Simulation summary

With MEAM (force field), we obtain for Fe₃Co₂ in I4/mmm a cell volume per atom of 12 Å³ per atom.
With HSE06+D3, we obtain for AgNCO in P2₁/m a calculated E_g of 4.5 eV.
Calculations on CrBrI₂ in Ama2 with rVV10 (remark: not the ground state) yield a magnetic moment per atom of 0.8 μB per atom.
With MACE-MPA-0 (machine-learned potential), we obtain for CrMnSe4 in C2/m (remark: doubtful: it includes the strain energy of another functional's geometry) a formation enthalpy of -0.5 eV/atom.
With PET-MAD-S 1.6+D3(BJ) (machine-learned potential), we obtain for FrCu₃S₂ in P-3m1 (remark: doubtful: it relaxed to a cell whose proportions differ from the given one's by over 8%) a shear modulus (VRH average) of 6.64 GPa, a VRH Young's modulus of 17.49 GPa, an elastic stiffness constant C11 of 27.88 GPa, an elastic stiffness constant C12 of 7.30 GPa, an elastic stiffness constant C13 of 14.54 GPa and an elastic stiffness constant C33 of 16.19 GPa.
Calculations on La₂FeCoO₆ in R-3 (uniaxially strained by -0.75% along [0001]) with PET-OMat-S+D3(BJ) (machine-learned potential) yield a cell volume per atom of 11 Å³ per atom.
With HSE, we obtain for Ti₂CoAl₅ in C2/m (remark: without LO-TO splitting) a highest optical phonon frequency at Γ of 423 cm-1.
Calculations on TaNb3AsP3 in Cm (-4.5% biaxial strain in the (001) plane, other dimensions held) with TPSS yield a D(E) averaged from about 0.2 eV below to about 0.2 eV above E_F of 0.127 states/eV per atom.
Calculations on Zr₂Au₂C in R-3m with MACE-MPA-0 (machine-learned potential) yield a cell volume per atom of 18 Å³ per atom.
With GGA-PBEsol, we obtain for CsAlF4 in P4/mmm a mean clamped-ion dielectric constant of 2.278, a direction-averaged n(0) of 1.509 and an optical birefringence (extraordinary minus ordinary) of -0.028.
Calculations on MgSc₃C in Cmmm (in the unit cell of MgSc₃O) with r²SCAN (remark: doubtful: the average over energy may be far from the value at the Fermi level itself, and can even change the other way) yield a D(E) averaged from about 0.2 eV below to about 0.2 eV above E_F of 1.016 states/eV per atom.
Calculations on ScNi₄As₂ in P4₂/mnm with HSE yield a D(E) averaged from about 0.4 eV below to about 0.4 eV above E_F of 0.449 states/eV per atom.
With SevenNet-0 (machine-learned potential), we obtain for HfTa₃Nb₃C₇ in R3m an elastic stiffness constant C44 of 179.0 GPa, a Poisson's ratio (Voigt–Reuss–Hill average) of 0.303, a polycrystalline longitudinal sound velocity of 6.513 km s⁻¹, an aggregate shear-wave velocity V_S of 3.464 km s⁻¹ and a Debye temperature Θ_D from the average sound velocity of 510.5 K.
With HSE, we obtain for LiCdPS₄ in I-4 a cell volume per atom of 24 Å³ per atom.
Calculations on SrGe₅Te₆ in C2/m (in the unit cell of SrSn₅Te₆) with HSE yield a CBM effective mass of 0.21 m₀.
Calculations on PdCo₂Pt₅Ni₂ in P2/m (uniaxially strained by +1% along [100]) with r²SCAN yield a lattice parameter a of 4.657 Å, a cell length b of 2.700 Å, a c lattice constant of 11.00 Å, a D_calc of 15.93 g/cm3, a mean NN distance of 2.629 Å and a shortest Ni–X distance (X in the first shell) of 2.639 Å.
Calculations on HfTi₂Pt₄Sb₄ in Ama2 with GGA-PBEsol yield a cell volume per atom of 21 Å³ per atom.
Calculations on AgSnTlS3 in Cmcm (+0.8% biaxial strain in the (001) plane) with r²SCAN (remark: doubtful) yield a 589 nm extinction coefficient of 0.587.
With r²SCAN, we obtain for YNbSe₄ in I4₁/a (at 2 GPa) a cell volume per atom of 26 Å³ per atom.
With MACE-MPA-0 (machine-learned potential), we obtain for IrCo₂PtAl₄ in R-3m (remark: without LO-TO splitting) a highest optical phonon frequency at Γ of 318 cm-1.
With r²SCAN, we obtain for HfZrNb₄Mo₂C₆ in Pm a cell volume per atom of 13 Å³ per atom.
With GGA-PBEsol, we obtain for Sr₂PtCu in P6₃/mmc (+3% biaxial strain in (0001), no Poisson relaxation) a D(E) averaged from about 0.2 eV below to about 0.2 eV above E_F of 0.672 states/eV per atom, a strain-induced change in total energy of 18.09 meV atom⁻¹ and an average in-plane stress (tensile positive) of 2.883 GPa.
With r²SCAN, we obtain for RuCo₂PdNi₄ in P-4m2 a D(E) averaged from about 0.2 eV below to about 0.2 eV above E_F of 0.717 states/eV per atom, an electron spin polarization in an energy window around E_F of -47.39 % and a largest on-site spin moment of 2.085 Bohr magnetons.
With GGA-PBEsol, we obtain for Ta8V in I4/mmm a cell volume per atom of 17 Å³ per atom.
With GGA-PBEsol, we obtain for TaCoP in Pnma a cell volume per atom of 12 Å³ per atom.
With SOGGA, we obtain for U₂NBiTe₂ in P-4m2 a D(E) averaged from about 0.2 eV below to about 0.2 eV above E_F of 2.440 states/eV per atom, an electron spin polarization in an energy window around E_F of 85.26 % and a largest on-site spin moment of 2.254 Bohr magnetons.
With GGA-PBEsol, we obtain for AuCrS2 in P2/c (remark: not the ground state) an average nearest-neighbor distance at the 6-coordinate Cr site of 2.369 Å.
With HSE06+D3, we obtain for C12H10Cl2HgN2O4 in P-1 (at 1 GPa) a CBM effective mass of 4.68 m₀.
With PET-MAD-S 1.6 (machine-learned potential), we obtain for CaInAlF₆ in P312 an elastic stiffness constant C44 of 9.73 GPa, a Poisson's ratio (Voigt–Reuss–Hill average) of 0.400, a polycrystalline longitudinal sound velocity of 3.833 km s⁻¹, an aggregate shear-wave velocity V_S of 1.567 km s⁻¹ and a Debye temperature Θ_D from the average sound velocity of 206.0 K.
Calculations on CsRb₃P₂Br₁₀ in Pmm2 with GGA-PBEsol (remark: without LO-TO splitting) yield a highest optical phonon frequency at Γ of 377 cm-1.
With r²SCAN, we obtain for Mn₆CAs₂ in P-31m (at 10 GPa) a magnetic moment per atom of 0.6 μB per atom.
With GGA-PBEsol, we obtain for scandium(III) sulfide in Fddd (at 1.5 GPa) a direction-averaged hole mass m_h (harmonic mean) of 0.408 m₀.